Computed values

CeCsSSe (P-6m2) by r²SCAN+rVV10 shifted to the HSE06 gap => refractive index extrapolated to infinite wavelength 2.04, electronic part of the relative permittivity (εel) 4.18, refractive index at 589 nm 2.11, long-wavelength birefringence 0.067, birefringence Δn at 589 nm 0.082, Abbe number 21
Br2I4PtTl2 (C2/m) by r²SCAN+rVV10 shifted to the HSE06 gap => refractive index extrapolated to infinite wavelength 2.64, electronic part of the relative permittivity (εel) 6.96, refractive index at 589 nm 3.28, long-wavelength birefringence 0.184, birefringence Δn at 589 nm 0.461, direct absorption onset at α = 1 μm⁻¹ 1.80 eV
F5SrTi (C2/c) by r²SCAN+U shifted to the HSE06 gap => refractive index extrapolated to infinite wavelength 1.54, electronic part of the relative permittivity (εel) 2.36, refractive index at 589 nm 1.55, long-wavelength birefringence 0.024, birefringence Δn at 589 nm 0.026, Abbe number 69
AcNF (C2/m) by r²SCAN shifted to the HSE06 gap => refractive index extrapolated to infinite wavelength 2.22, electronic part of the relative permittivity (εel) 4.92, refractive index at 589 nm 2.38, long-wavelength birefringence 0.207, birefringence Δn at 589 nm 0.344, direct absorption onset at α = 1 μm⁻¹ 1.77 eV
LiNbCoAl (F-43m) by r²SCAN shifted to the HSE06 gap => refractive index extrapolated to infinite wavelength 4.80, electronic part of the relative permittivity (εel) 23.1, refractive index at 589 nm 7.35, direct absorption onset at α = 1 μm⁻¹ 1.58 eV, computed onset energy in excess of the band gap Eg 0.62 eV, direct absorption onset at α = 10 μm⁻¹ 1.78 eV
MnO8Pa2Zn (C2) by r²SCAN shifted to the HSE06 gap => refractive index extrapolated to infinite wavelength 2.39, electronic part of the relative permittivity (εel) 5.69, refractive index at 589 nm 2.51, long-wavelength birefringence 0.087, birefringence Δn at 589 nm 0.095, Abbe number 14
double perovskite CaO6Sr2U by r²SCAN shifted to the HSE06 gap + spin-orbit coupling => refractive index extrapolated to infinite wavelength 1.91, electronic part of the relative permittivity (εel) 3.63, refractive index at 589 nm 1.94, long-wavelength birefringence 0.018, birefringence Δn at 589 nm 0.019, Abbe number 36
Y3WO6(BO3) (P63) by r²SCAN shifted to the HSE06 gap => refractive index extrapolated to infinite wavelength 2.00, electronic part of the relative permittivity (εel) 4.01, refractive index at 589 nm 2.04, long-wavelength birefringence 0.038, birefringence Δn at 589 nm 0.044, Abbe number 36